compound, space group, method, remark, magnetic moment [μB per atom]
PmHCl2, R3m, optB86b-vdW, 4f moments left out, 0.00
AgSn3Se4, Cmmm, r2SCAN+rVV10, -, 0.00
BaCo2(AsO4)2, P-3, r2SCAN+U, -, 0.00
InAl7As8, F-43m, r2SCAN+rVV10, -, 0.00
α-La2W2O9, -, DFT-HSE06, -, 0.00
Sb4P3S, Pm, r2SCAN+rVV10, -, 0.00
HfNi5, F-43m, DFT-r2SCAN, -, 0.25
Hg2SeS, P-4m2, r2SCAN+rVV10, -, 0.00
Na5UO5, C2/m, DFT-r2SCAN, -, 0.00
Cs2SiS3, C2/m, DFT-r2SCAN, -, 0.00
Ta3GaC, Cmcm, DFT-r2SCAN, -, 0.00
Sc2SiS, I4_1/amd, r2SCAN+rVV10, -, 0.00
DyMn2O6, P-31m, DFT-r2SCAN, 4f moments left out, 0.56
scandium tellurate (Sc2TeO6), P321, DFT-r2SCAN, -, 0.00
NaNi4H7, I4/mmm, DFT-r2SCAN, -, 0.00
LiTm2Rh3, P-3m1, DFT-r2SCAN, 4f moments left out, 0.00
K3TaO4, Fmm2, DFT-HSE06, -, 0.00
Sc3CO2, Immm, DFT-r2SCAN, -, 0.00
pentatitanium trisilicide (Ti5Si3), P6_3/mcm, DFT-r2SCAN, -, 0.00
MgInAlS4, P3m1, r2SCAN+rVV10, -, 0.00
Cu2SeBr, I-42d, DFT-HSE06, -, 0.25
RaSn3O4, P-62c, DFT-HSE06, -, 0.00
AgIn2SbTe2, I-4m2, DFT-r2SCAN, -, 0.00
antiperovskite Er3InN, -, DFT-r2SCAN, 4f moments left out, 0.00
HgCdTe2, R3m, HSEsol, -, 0.00
Bi2O2(SO3), P1, r2SCANh, -, 0.00
TlGaCl4, Pnma, DFT-r2SCAN, -, 0.00
iron oxybromide (FeOBr), Pmmn, r2SCAN+U, -, 0.00
Pr3TbO6, R-3, DFT-r2SCAN, 4f moments left out, 0.00
DySCl, P21/c, r2SCAN+rVV10, 4f moments left out, 0.00
Ti2SnN, P6_3/mmc, DFT-r2SCAN, -, 0.00
Mn3Pd3Au2, Cmmm, DFT-r2SCAN, the magnetic order is undecided, 0.63